First-principles data

compound	symmetry	case	functional	remark	result
reaction RuCp2* + O* → Ru(Cp)* + cyclo[CH(O)CHCHCHCH]* on Ru(0001) precovered with 5.0 O per nm²	-	cell cross-section 1.59 nm^2	rev-vdW-DF2	this method missed its lab check on clean surfaces' barriers; a lower path, on which other bonds change too, may exist; the barrier may be too low, as DFT didn't follow the whole path; only an estimate, as no saddle converged	activation barrier from reactants adsorbed at infinite separation 1.94 eV
the gas-phase dissociation GeCl2(py)⁺ → GeCl(py) + Cl⁺	-	py: pyridine	ωB97M-V//ωB97X-D3(BJ)	not checked against measurements	reaction energy for dissociation at 0 K 9.02 eV
Pd at the Cu(111)‖3C-SiC(111) coincidence interface, SiC being Si-terminated	-	solute coverage 1 atom per 0.72 nm², 13:9 coincidence cell, 13.9° rotation, SiC strained -1.4% and -1.4%	r2SCAN	this method missed its lab check; an idealized interface, with no sites tried inside the SiC; the conductor would break within itself first; includes a transfer of charge that parted faces wouldn't have	Rice-Wang strengthening energy per solute atom (positive = strengthening, negative = embrittling), solute remaining on the SiC surface -0.20 eV; shift in the work of separation per unit interface area due to segregation, for cleavage leaving the solute on SiC -0.04 J m⁻²
first transition state in the aqueous oxidation of the Si-H bond of SiH(SiH3)2-H (a cluster model of silicon) by HO2⁻	-	3 further explicit waters, etchant at 1 mol/L, multistep oxidation; at this point: Si-O forms	B3LYP-D4/C-PCM	-	d(Si–H) for the bond to the leaving group 1.535 Å; imaginary frequency magnitude 70 cm-1; silicon–oxygen separation along the forming bond 2.194 Å; attack angle relative to the bond to the leaving group 175 °
SiO2 on fully strained Si0.75Ge0.25(110) (a_∥ = a_Si)	-	Si dangling bond (backed by three Si, a centre of the Pb family) near the interface, located in Si0.75Ge0.25, interface 1 at a distance of 1.0 Å	HSE06	one site in one model	total spin magnetisation in charge state 0 1 Bohr magnetons; shortest bond length of the Si atom, to Si, charge state 0 2.324 Å; intrinsic atomic orbital charge, Si atom, q = 0 -0.10 e; largest Hirshfeld atomic magnetic moment, on Si, in charge state 0 0.57 Bohr magnetons
bare Cu(111)	-	reaction Ru(EtCp)2 → C14H17Ru* + H* (by C-H scission; Ru(EtCp)2 = bis(ethylcyclopentadienyl)ruthenium) at a full inhibitor layer of 1,3-dimethylimidazol-2-ylidene (bound by IMe → C5H7N2* + ½ H2; 3.4 per nm²), less one molecule per cell,, 1.48 nm² cell	rev-vdW-DF2//r²SCAN+rVV10	not checked against measurements; an unconfirmed saddle	transition-state energy relative to the separated reactants 1.10 eV; barrier height measured from the adsorbed state 1.83 eV; ΔE‡ shift of the TS level by the inhibitor (inhibited − uninhibited, best site on each) 0.76 eV
hexagonal gallium nitride	-	platinum-on-gallium substitution (PtGa), N↑ − N↓ equivalent to 3 μB at q = 0 and 2 μB at q = -1	HISS + one-dimensional multiphonon theory with HSE06 coupling	the carrier changes its orbital on the way; from an extrapolated curve; such values missed their lab check badly, and real capture can be far faster	σ_n(T = 300 K) for direct multiphonon capture of an electron at a defect of charge 0 3.1e-17 cm²
amorphous indium-gallium oxide (1:5 In:Ga)	-	Ga atom (neighbours O at 1.87, 1.87 and 1.89 Å; nearest metal Ga at 3.19 Å; 1.9 Å from the defect) with the most spin in its sphere at an O vacancy (charge +1; the missing O was bonded to 1 In and 3 Ga; nearest metals Ga at 1.9 Å, Ga at 2.2 Å, Ga at 2.3 Å, In at 2.5 Å and Ga at 3.4 Å)	r2SCAN	not checked against measurements; a learned potential made the glass; this method's Ga and In couplings were 30 to 70% too small in two measured radicals; the isotropic part lacks core polarization; this form is never the stable one in HSE06	Ga-69 isotropic HFCC 2196 MHz; ⁶⁹Ga hyperfine tensor eigenvalue closest to zero 2140 MHz; intermediate-magnitude principal component of the gallium-69 hyperfine interaction 2142 MHz; ⁶⁹Ga hyperfine principal value (largest in magnitude) 2306 MHz
amorphous indium gallium zinc oxide with an atomic ratio of In:Ga:Zn = 1:3:6	-	O atom (bonded to 1 In and 3 Zn; 3.32 Å from the defect) at an O vacancy (charge +2; the missing O was bonded to 4 Zn; nearest metals Zn at 2.2 Å, Zn at 2.3 Å, Zn at 2.5 Å, Zn at 2.6 Å and Zn at 2.7 Å)	HSE06 on r²SCAN geometries	such values missed their lab check; a learned potential made the glass	¹⁷O quadrupolar coupling constant C_Q 2.31 MHz
low-density a-InGaZnO4 (5.24 g/cm³) with interstitial O	-	peroxo site, q = 0 geometry: d(O–Ga) = 1.89 Å, d(O–Zn) = 2.11 Å, d(O′–Ga) = 1.93 Å, d(O′–Zn) = 2.18 Å	r2SCAN	a learned potential made the glass; not checked against measurements, and a related check on crystals missed; a single hole may be bound too weakly; one site in one model; a lower form of another sort isn't counted; the holes would rather be in the valence band	correlation energy U including structural relaxation -1.06 eV
dissociation of adsorbed SiI2CH3 into SiICH3* and I* on Si-terminated t-WSi2(112) (tetragonal)	-	-	RPBE//rev-vdW-DF2	-	energy barrier for the surface reaction from the adsorbed initial state 0.35 eV
F-doped β-Ga2O3 (C2/m, 2.78% of O sites substituted, 1.6×10²¹ cm⁻³)	-	periodic array of neutral dopants, site beside 3 Ga (1 of them tetrahedral), at the undoped r2SCAN lattice, site symmetry m	r2SCAN	the same calculation in HSE06 missed its lab check; another form is close in energy, and other methods may prefer it	Δm*_opt/m*_opt due to SOC (rigid-band undoped host, same electron count) 0.0 %
Cu2Al3	P-3m1	jump of one host Cu atom into a neighboring Cu vacancy, 4.14 Å jump with fractional vector 0.33, 0.67, -0.68	r2SCAN	not checked against measurements; the jump passes through an intermediate minimum	migration barrier 1.81 eV
amorphous TiO2 with 4.1 OH per nm²	-	TiCl4 adsorbed on a full inhibitor layer of bis(dimethylamino)dimethylsilane (bound by SiMe2(NMe2)2 + H* → SiC4H12N* + C2H7N; 2.0 per nm²), 1.46 nm² cell	rev-vdW-DF2//r²SCAN+rVV10	not checked against measurements; one patch of a glass that a learned potential made	adsorption energy of the intact molecule, negative when bound -0.49 eV
the gas-phase dissociation HCHO → HCO + H	-	-	B2GP-PLYP-D3(BJ)//ωB97X-D3(BJ)	not checked against measurements	bond dissociation energy (BDE) at 0 K 3.62 eV
ZB gallium arsenide	-	phosphorus interstitial defect (P_i), charge state +1, free-carrier scattering neglected, defect concentration 1 × 10²⁰ cm⁻³	r²SCAN + T-matrix and Boltzmann transport	this method missed its lab check on dopants that give free carriers; the defect's scattering is probably a little low	loss of lattice thermal conductivity (LTC) at 300 K 60 %; defect-induced thermal resistivity at 300 K 35 m K/kW